## orthorhombic ZnMg2As2 (Ibam), ε_[001] = +1.5%, uniaxial
HSE06 results
calculated direct gap E_g,dir: 0.212 eV

## LiLa2AgO2S2 (P-4m2)
DSH results
calculated direct gap E_g,dir: 3.850 eV